Simulation summary

When Ca2CdPSb (Cmc21) (+1% uniaxial strain along [100]) is calculated with HSE, the theoretical E_g is 1.4 eV.
We ran mBEEF on tetragonal W2MoGa2 (P4/mbm, No. 127) (at the lattice parameters of Ta2MoGa2) and found that its theoretical E_g is 0.0 eV.
We ran HSE on triclinic MgGa2SSe3 (P1, No. 1) (uniaxial strain ε = +2% along [001]) and found that its theoretical E_g is 3.0 eV.
We ran M05-2X on Cd3Zn3Se5Te (P3m1) and found that its theoretical E_g is 3.8 eV.
When MgIn2HfO6 (R-3) (-1% uniaxial strain along [1-100]) is calculated with HSE, the theoretical E_g is 4.3 eV.
We ran WC on orthorhombic ordered Mg1.5Zn0.5Pd (Cmmm, No. 65) and found that its theoretical E_g is 0.0 eV.
We ran PBEsol+DMFT on D03 Fe3Ge (uniaxial strain ε = +0.5% along [111]) and found that its theoretical E_g is 0.0 eV.
When orthorhombic PdSn3 (Pmmn, No. 59) (+0.5% (001) biaxial strain) is calculated with GGA-PBEsol, the theoretical E_g is 0.0 eV.
When Ti2MoWAg6Al6 (Fmmm) (-1.2% uniaxial strain along [010]) is calculated with GGA-PBEsol, the theoretical E_g is 0.0 eV.
We ran HSE on orthorhombic magnesium aluminate (MgAl2O4) (Cmce, No. 64) and found that its theoretical E_g is 5.4 eV.
When PbMoF6 (P312) is calculated with HSE, the theoretical E_g is 2.0 eV.
When cubic MoCr4Al (F-43m, No. 216) is calculated with SCAN, the theoretical E_g is 0.0 eV.